First-principles data

compound	symmetry	system	functional	remark	result	experiment
monoclinic HfZrTi2O8	P2	neutral oxygen vacancy (VO) (site 2 of 4), 24-atom cell, chemical potentials of the pure elements	MACE-MPA-0 (machine-learned potential)	-	formation energy E_f 5.3 eV	-
rhombohedral YInAlGaO6	R3	tin replacing indium (SnIn), substitution level 1/4	PBEsol	-	highest spin moment of any atom 0.144 μ_B	-
C40 vanadium disilicide	-	-	PW91	-	electronic DOS in a window of about ±0.2 eV centered on the Fermi energy 0.587 states/eV per atom	-
orthorhombic Sr2ZrTiO6	Pmm2	-	PBEsol	-	calculated band-gap energy 2.5 eV	-
MgCd3O4	Amm2	Ag substituting for Mg, 1 in 4	HSE06@PBE	-	calculated widest DOS gap near the Fermi level EF 1.207 eV; calculated E_LUMO − E_HOMO 1.207 eV; net μ_spin per cell 0.994 μ_B; highest spin moment of any atom 0.297 μ_B	-
hcp Cu	P63/mmc	(10-10) surface, 13.1 Å film	r2SCAN	-	electronic DOS in a window of about ±0.2 eV centered on the Fermi energy 0.334 states/eV per atom	-
β-MoSi2	P6222	(0001) surface, 6.6 Å film	r2SCAN	-	work function 4.1 eV	MoSi2 (I4/mmm): work function = 4.5 eV
rhombohedral W2Mo5	R-3m	(0001) surface plane, 19.0 Å thick layer	PBE	-	electronic DOS in a window of about ±0.2 eV centered on the Fermi energy 0.707 states/eV per atom	-
L10 FeNi	-	(1 1 0) surface plane, 5.2 Å thick layer	AM05	-	net magnetic moment μ 1.7 μB per atom	-
cubic TiNbRu2	Fm-3m	-	PW91	-	electronic DOS in a window of about ±0.4 eV centered on the Fermi energy 0.890 states/eV per atom	-
monoclinic ordered Zr0.4Ti0.6N	C2/m	neutral zirconium vacancy (VZr), 30-atom supercell	PBE	-	electronic DOS in a window of about ±0.4 eV centered on the Fermi energy 0.323 states/eV per atom	-
rhombohedral Pt3Se4S2	R3	neutral sulfur vacancy (VS) (site 2 of 2), 36-atom supercell	PBE+D3(BJ)	-	avg. 1NN radial relaxation around the defect (+ outward, − inward) 0.002 Å; displacement d_max of the most displaced host atom 0.082 Å	-
α-MoO3	Pnma	-	vdW-DF2	-	CBM effective mass 1.11 m₀	-
monoclinic Si5C3Ge2	C2	neutral carbon vacancy (VC) (site 1 of 2), 30-atom cell, chemical potentials of the pure elements	PBE	doubtful: it includes the strain energy of another functional's geometry	formation energy E_f 2.2 eV	-
rhombohedral Sc2FeCoO6	R3	-	PBEsol	-	CBM effective mass 5.14 m₀	-
orthorhombic PtPdSi2	Pmn21	(0 1 0) surface plane, 11.1 Å thick layer	LDA	-	nearest-neighbor distance averaged over all atoms 2.393 Å; film thickness measured between the outermost atomic centers 9.992 Å; minimum distance between any two atoms 2.353 Å	-